DFT results

When AgCuSc₂S₄ (space group No. 121) is calculated with PBEsol (remark: without LO-TO splitting), the highest optical phonon frequency at Γ is 348 cm^-1.
When AlVO₄ (space group No. 216) is calculated with PET-OMat-S (machine-learned potential) (remark: without LO-TO splitting), the highest optical phonon frequency at Γ is 1010 cm^-1.